Calculated properties

With PBEsol, we obtain for Al1 B4 Ga1 (space group Immm) an enthalpy of formation of 0.1 eV per atom.
With r2SCAN, we obtain for Li2BaNb2O7 (space group I4/mmm) a lattice parameter a of 4.002 Å, a unit cell dimension c of 17.91 Å, a ρ of 5.198 g cm⁻³ and a ⟨d_NN⟩ of 2.043 Å.
With PBEsol+D3(BJ), we obtain for Au1 Cu1 Lu2 (space group Pmc21) (remark: doubtful: it includes the strain energy of another functional's geometry) an enthalpy of formation of -0.5 eV per atom.
With MACE-MPA-0 (machine-learned potential), we obtain for Co1 Ni1 P2 Sr1 (space group F222) (F222 site ordering) a V/N of 17 Å³/atom.
With PBEsol, we obtain for Ca1 Si1 Zn1 (space group P63/mmc) ((0001) biaxial strain, ε = -1.5%) a V/N of 20 Å³/atom.
With PBEsol, we obtain for Al2 Mn1 Ru3 (space group P4/mmm) (remark: not the ground state) a lattice parameter a of 2.951 Å, a unit cell dimension c of 8.945 Å, a ρ of 8.785 g cm⁻³ and a ⟨d_NN⟩ of 2.546 Å.
With MACE-MPA-0 (machine-learned potential), we obtain for Co4 Re1 Y1 (space group F-43m) an enthalpy of formation of 0.1 eV per atom.
Calculations on L12 Ni3In (strained +3% in shear between [001] and [110]) with r2SCAN yield a total magnetic moment per atom of 0.2 μB per atom.
With PBEsol, we obtain for Mo4 Si3 W1 (space group I4/mcm) a V/N of 14 Å³/atom.
Calculations on Al2 Mg2 S3 Te2 (space group P-3m1) with LDA yield an effective mass of electrons of 0.31 m_0.
Calculations on Fe8Co3Pt2Ni3 (space group Amm2) (-0.8% biaxial strain in the (100) plane) with EAM (force field) yield a V/N of 11 Å³/atom.
With PBEsol, we obtain for Al4 C2 Se1 Sn1 (space group P-6m2) a near-Fermi-level density of states (DOS, window half-width ≈ 0.2 eV) of 0.157 states/eV per atom.
With r2SCAN, we obtain for FeRhPdGa (space group F-43m) a total magnetic moment per atom of 0.9 μB per atom.
With SCAN, we obtain for Nb1 O10 Sb1 Ta2 (space group Cm) (remark: doubtful: it includes the strain energy of another functional's geometry) an enthalpy of formation of -2.6 eV per atom.
With PET-OMAD-S (machine-learned potential), we obtain for As2 Ga3 In1 N2 (space group P3m1) a V/N of 18 Å³/atom.
Calculations on Se2 W1 (space group Pmn21) (external pressure of 8 GPa) with OFR2 yield a near-Fermi-level density of states (DOS, window half-width ≈ 0.4 eV) of 0.270 states/eV per atom.
With r2SCAN, we obtain for Ni7 Sn1 (space group P-6m2) ((0001)-plane biaxial strain: -3.6%, cell clamped out of plane) a total magnetic moment per atom of 0.4 μB per atom.
Calculations on Si2 Y1 (space group C2/c) (cell parameters taken from NpSi2) with LDA yield a near-Fermi-level density of states (DOS, window half-width ≈ 0.4 eV) of 0.438 states/eV per atom.
Calculations on Bi (space group P63/mmc) with r2SCAN (remark: doubtful: it includes the strain energy of another functional's geometry) yield a total energy with respect to the Pnma structure of 168.2 meV atom⁻¹.
Calculations on Ca1 Ge2 Mn1 Ru1 (space group I-4m2) (parallel spin alignment) with PBEsol yield a lattice parameter a of 4.011 Å, a unit cell dimension c of 10.73 Å, a ρ of 6.568 g cm⁻³ and a ⟨d_NN⟩ of 2.571 Å.
With PBEsol, we obtain for Ni1 Ru5 Si6 (space group C2/m) a V/N of 12 Å³/atom.
Calculations on C10H14O4Pt (space group P-1) with r2SCAN+D3(BJ) (remark: doubtful) yield a direction-averaged hole mass m_h (harmonic mean) of 2.438 m_0.
Calculations on Al1 Co2 Cu4 (space group C2/m) with PET-OMat-S (machine-learned potential) (remark: without LO-TO splitting) yield a highest Γ-point phonon frequency of 324 cm⁻¹.
Calculations on VAu3 (space group Pm-3m) with vdW-DF-C09 yield a V/N of 17 Å³/atom.